r²SCAN predicts that intermetallic Ta2Cu3IrAl2 (No. 99) has an average volume per atom of 14.0 A^3/atom. r²SCAN gives intermetallic V3Ru (No. 223) a density ρ of 7.873 g/cm^3, an average nearest-neighbor distance ⟨d_NN⟩ of 2.445 angstrom, an a-axis lattice constant of 4.749 angstrom and an average distance from the V site to its 14 nearest neighbors of 2.760 angstrom.